First-principles data

[r2SCAN meta-GGA] amorphous InGaZnO₄, H atom (of a hydroxyl; nearest O at 0.980 and 1.81 Å; its O has Zn at 1.96 Å (which has 4 O), Ga at 2.01 Å (4 O)) at interstitial H (charge -1; as a hydroxyl; nearest metals Ga at 2.6 Å, Zn at 2.6 Å, Zn at 2.7 Å, In at 3.0 Å and Ga at 3.2 Å) (remark: such values missed their lab check, which had only other elements; a learned potential made the glass; it may ionize in a larger cell; metals trap two of the electrons, and in HSE06 such forms are almost never as stable as charge +1; includes a lasting rearrangement of the glass): ²H C_Q = 0.244 MHz, quadrupolar asymmetry parameter η_Q = 0.07